Calculated properties

| Formula | Symmetry | Case | Theory | Remark | Result |
|---|---|---|---|---|---|
| TaRu$_8$ | I4/mmm, no. 139 | - | SevenNet-0 (machine-learned potential) | - | lowest optical phonon at the zone centre (negative if imaginary) -114.0 cm⁻¹ |
| CoPdNi$_2$Si$_4$ | Pm, no. 6 | under biaxial strain of -3% in the (001) plane | rev-vdW-DF2 | - | calculated band gap 0.00 eV |
| V$_2$Ni$_{12}$Si$_7$ | P-3, no. 147 | lattice fixed to that of Hf$_2$Ni$_{12}$Si$_7$ | HSE | - | density of states within about 0.4 eV of the Fermi level 0.257 states/eV per atom; spin polarisation near the Fermi level -41.79 %; largest spin moment on one atom 2.468 μB |
| GaMnIr$_2$ | P4/mmm, no. 123 | uud state | GGA-PBEsol | - | calculated band gap 0.00 eV |
| SnGe$_3$Se$_2$Te$_2$ | R3m, no. 160 | - | LDA | - | hole mass (harmonic mean over directions) 0.223 m_e |
| Na$_2$VS$_2$F | C2/m, no. 12 | +1.12% shear, axes [010] and [100] | HISS | doubtful: the result may have an error that comes from the set-up or the analysis | largest spin moment on one atom 1.852 μB |
| Ru$_3$Al$_5$ | C2/m, no. 12 | - | optPBE-vdW | - | density of states within about 0.2 eV of the Fermi level 0.473 states/eV per atom |
| MnCo$_3$Pd | Imm2, no. 44 | - | MACE-MPA-0 (machine-learned potential) | - | lowest optical phonon at the zone centre (negative if imaginary) 94.93 cm⁻¹ |